* gaseous GeCl2⁺, doublet, cation of: germanium dichloride: ωB97X-D3(BJ) E_ZPE 0.068 eV
* gaseous HfCpH2⁺, singlet, cation of: (cyclopentadienyl)dihydridohafnium: ωB97X-D3(BJ) E_ZPE 2.661 eV
* gaseous TaCl5(AsH3)⁺, doublet, in loosely held pieces, cation of: (arsine)pentachlorotantalum: ωB97X-D3(BJ) (remark: DFT may falsely share the charge between the ion's pieces) E_ZPE 0.847 eV
* gaseous HfHCl⁺, doublet, cation of: chlorohydridohafnium: ωB97X-D3(BJ) E_ZPE 0.175 eV
* gaseous GeCl2(OiPr)⁺, singlet, cation of: dichloro(isopropoxo)germanium: ωB97X-D3(BJ) (remark: the ion is at best metastable) E_ZPE 2.787 eV
* gaseous SnCl3(acac)⁻, doublet, anion of: (acetylacetonato)trichlorotin: ωB97X-D3(BJ) E_ZPE 3.150 eV
* gaseous WOCl4, name: tetrachlorooxotungsten: ωB97X-D3(BJ) E_ZPE 0.246 eV, lowest normal-mode frequency (harmonic) 46 cm-1, highest harmonic frequency 1118 cm-1
* gaseous Ti(OEt)2, name: diethoxotitanium: ωB97X-D3(BJ) E_ZPE 3.830 eV
* gaseous FeH(CO)2⁺, triplet, cation of: dicarbonylhydridoiron: ωB97X-D3(BJ) (remark: a ground state's spin is unsure; a structure keeps a stray imaginary mode) E_ZPE 0.574 eV, highest harmonic frequency 2324 cm-1
* gaseous SiCl2(NEtMe), name: dichloro(ethylmethylamido)silicon: ωB97X-D3(BJ) E_ZPE 3.148 eV
* gaseous FeH2(CO)⁻, quartet, anion of: carbonyldihydridoiron: ωB97X-D3(BJ) E_ZPE 0.434 eV, lowest normal-mode frequency (harmonic) 180 cm-1, highest harmonic frequency 1949 cm-1
* gaseous Mo(NtBu)2H2⁻, doublet, anion of: bis(tert-butylimido)dihydridomolybdenum: ωB97X-D3(BJ) E_ZPE 7.211 eV